Simulation summary

| formula | space group | case | method | remark | result | lab value |
|---|---|---|---|---|---|---|
| RbEu2Br5 | I4/mcm | T/K = 300 | r²SCAN+rVV10 | - | phonon frequency at 50% of cumulative κ_lat (grain size 100 nm) 34 cm^-1; phonon frequency at 90% of cumulative κ_lat (grain size 100 nm) 80 cm^-1 | - |
| HgZnSe2 | Cm | - | r²SCAN+rVV10 | - | average on-site force constant of Hg 72 N/m; average on-site force constant of Zn 95 N/m; average on-site force constant of Se 126 N/m | - |
| bismuth platinate (Bi2Pt2O7) | Fd-3m | electrons as charge carriers | r²SCAN with spin–orbit coupling | The undoped crystal's own electrons and holes change the coefficient by 10 μV/K or more up to 10¹⁸ per cm³ at 600 K and up to 10²⁰ at 900 K, and the second set's often at heavier doping and lower temperature too. Those values, of which some even have their sign reversed, hang on the gap, and on giving electrons and holes the same relaxation time. r2SCAN usually makes a gap too narrow. HSE06 gives these bands a gap of 1.83 eV | thermoelectric power at 900 K and a carrier density of 1e+18 cm⁻³ 188 uV/K; thermoelectric power at 900 K and a carrier density of 1e+19 cm⁻³ -165 uV/K; thermoelectric power at 900 K and a carrier density of 1e+20 cm⁻³ -436 uV/K; thermoelectric power at 900 K and a carrier density of 1e+21 cm⁻³ -249 uV/K | - |
| NaCl-type neodymium monotelluride | - | - | r²SCAN+rVV10 | - | total DOS at the Fermi energy calculated with SOC 0.55 per eV per atom | - |
| Na3AuO2 | P42/mnm | electrons as charge carriers | r²SCAN with spin–orbit coupling | - | maximum power factor per unit relaxation time (PF/τ) at 300 K 8.6 ×10¹⁰ W/(m K² s); maximum power factor per unit relaxation time (PF/τ) at 600 K 21 ×10¹⁰ W/(m K² s); maximum power factor per unit relaxation time (PF/τ) at 900 K 28 ×10¹⁰ W/(m K² s) | - |
| PbGe(PO4)2 | C2/c | - | r²SCAN | - | average on-site force constant of Pb 75 N/m; average on-site force constant of Ge 451 N/m; average on-site force constant of P 1004 N/m; average on-site force constant of O 359 N/m | - |
| gadolinium oxyorthosilicate (Gd2SiO5) | P21/c | T/K = 600 | r²SCAN | - | lattice thermal conductivity 1.3 W m⁻¹ K⁻¹; κ_lat without phonon-isotope scattering 1.3 W m⁻¹ K⁻¹; lattice thermal conductivity at a grain size of 100 nm 1.2 W m⁻¹ K⁻¹; lattice thermal diffusivity 0.43 mm²/s; constant-volume heat capacity 2.90 MJ/(m³ K); anharmonic linewidth/frequency (heat-capacity-weighted, %) 7.6 | - |
| CdZnTeSe | Cc | - | r²SCAN+rVV10 and r²SCAN | signs depend on the cell's orientation | piezoelectric strain constant d31 -1.4 pC/N; piezoelectric strain constant d32 1.5 pC/N; piezoelectric strain constant d33 -0.1 pC/N; piezoelectric strain constant d35 0.7 pC/N | - |
| SrHf4(AsO4)6 | R-3 | - | r²SCAN | - | highest LO frequency of the IR-active modes 1033 cm^-1 | - |
| BiRhO3 | Pnma | holes | HSE06 with spin–orbit coupling | - | thermoelectric power at 900 K and a carrier density of 1e+18 cm⁻³ 793 uV/K; thermoelectric power at 900 K and a carrier density of 1e+19 cm⁻³ 596 uV/K; thermoelectric power at 900 K and a carrier density of 1e+20 cm⁻³ 397 uV/K; thermoelectric power at 900 K and a carrier density of 1e+21 cm⁻³ 201 uV/K | - |
| CA2 (CaAl4O7) | C2/c | - | r²SCAN | - | high-frequency dielectric constant 2.68; lattice contribution to the permittivity ε_latt 5.97; index of refraction (n) 1.64; optical birefringence 0.035; below-bandgap Fresnel reflectance 0.058; αe 12.8 Å³ per formula unit | refractive index 1.64 (single crystal, approximate, 0.4% Nd), size of the birefringence 0.035 (monoclinic, single crystal, at 589 nm) |
| BaYCuTe3 | Cmcm | - | r²SCAN | - | bandgap temperature coefficient dE_g/dT at 300 K 0.01 meV/K; zero-point motion correction to the bandgap -33 meV; band-gap renormalisation ΔEg at T = 300 K -25 meV; ΔEg (0 K → 300 K) 8 meV; mean optical dielectric constant 8.10 | - |
| Mn2V3O8 | C2/m | T/K = 600 | r²SCAN+U | - | median MFP of heat-carrying phonons 12 nm; median vg (heat carriers) 3.9 km s⁻¹; τ_median of heat-conducting phonons 2.7 ps | - |
| Mg2Co3O8 | P63mc | T/K = 300 | r²SCAN+U | - | median group velocity of heat-carrying phonons along the direction of lowest thermal conductivity 2.7 km s⁻¹; median relaxation time of heat-carrying phonons along the lowest-κ direction 21 ps | - |
| KMgP | P4/nmm | T/K = 300 | r²SCAN | - | phonon frequency at 50% of cumulative κ_lat (grain size 100 nm) 89 cm^-1; phonon frequency at 90% of cumulative κ_lat (grain size 100 nm) 232 cm^-1 | - |
| EuVO4 | I41/amd | - | r²SCAN | - | ω_max 937 cm^-1; highest zone-center longitudinal optical phonon frequency 923 cm^-1; phonon band centre 371 cm^-1; Debye temperature from the mean phonon frequency 712 K; width of the widest forbidden frequency range between phonon bands 270 cm^-1; phonon zero-point energy EZP 69.0 meV/atom | - |